Task: estimate the TASK result for near-interface H interstitial in the o-Hf₀.₅Zr₀.₅O₂(100)/a-Al₂O₃ stack (0.1 Å into the amorphous Al2O3 from interface 1, bonded to 1 O at charge +1, bonded to 2 Al at charge -1) (remark: one site in one model; a metastable level in HSE06; the H stays a proton, with its electrons on the stack's own atoms; its depth differs with its charge; the same calculation in HSE06 missed its lab check).
Answer: (0/-1) charge transition level above the VBM of orthorhombic Hf₀.₅Zr₀.₅O₂ 2.01 eV